First-principles data

[r2SCAN+rVV10] Al-doped anatase TiO2 with 2 Al substituting for Ti and 1 oxygen vacancy per 8 formula units, lowest arrangement found, (001) film at +2% biaxial strain, space group P-1 (remark: not checked against measurements): mean bond length of Al = 1.831 Å, shortest bond of Al = 1.797 Å, effective coordination number of Al = 4.9, largest displacement of Al from its ideal site = 0.31 Å, mean bond length of Ti = 1.931 Å, shortest bond of Ti = 1.772 Å
[r2SCAN+rVV10] 180° domain wall on the (10-10) plane in wurtzite Al0.500Sc0.500N, IDB*-type inversion domain wall (zigzag), one random occupation of a 216-site cell: mean bond length of Al (inside a domain) = 1.922 Å, mean bond length of Sc (inside a domain) = 2.147 Å, mean bond length of Al (at the wall) = 1.920 Å, mean bond length of Sc (at the wall) = 2.142 Å
[r2SCAN+rVV10] 180° domain wall on the (31-40) plane in wurtzite AlN, IDB* wall with one kink per 3.5 unit cells, moving by kink propagation, -3% biaxial strain in the basal plane: mean bond length of Al (inside a domain) = 1.861 Å, mean bond length of Al (at the wall) = 1.851 Å, mean bond length of Al (at the moving wall's transition state) = 1.849 Å
[r2SCAN+rVV10] rutile TiO2 supercell (16 formula units) containing 1 oxygen vacancy and 2 Al substituting for Ti, lowest arrangement found, (001) film at -2% biaxial strain, space group Fmm2 (remark: not checked against measurements; the rutile cell can't hold a distortion that may lower it): mean bond length of Al = 1.888 Å, shortest bond of Al = 1.866 Å, effective coordination number of Al = 6, largest displacement of Al from its ideal site = 0.06 Å, mean bond length of Ti = 1.927 Å, shortest bond of Ti = 1.752 Å